DFT-r2SCAN predicts that tetragonal Fe13Zr2O20 (space group I-4) has a calculated VBM–CBM gap of 0.45 eV. r2SCAN+rVV10 gives the (021) facet of orthorhombic Ca3Bi2O (space group Cmcm) a workfunction of 3.94 eV. r2SCAN0 gives orthorhombic Ca8La2SmO9 (space group Cmmm) an enthalpy of formation of -2.84 eV atom⁻¹. DFT-r2SCAN predicts that Ni4SbAs3 (space group P21/m) has an atomic volume of 14.9 Å^3/atom. DFT-r2SCAN gives the (0001) surface of CaPtW3O12 (space group R-3) an ionisation energy of 6.70 eV. DFT-r2SCAN predicts that orthorhombic CaTiRhAgBi3 (space group Pmm2) has an enthalpy of formation of -0.40 eV atom⁻¹. DFT-r2SCAN gives rhombohedral Fe5AlGeSi3 (space group R3m) a modulus of rigidity of 143 GPa and a Young's modulus E of 359 GPa. optB86b-vdW gives monoclinic SbI3F6 (space group C2) an enthalpy of formation of -1.54 eV atom⁻¹.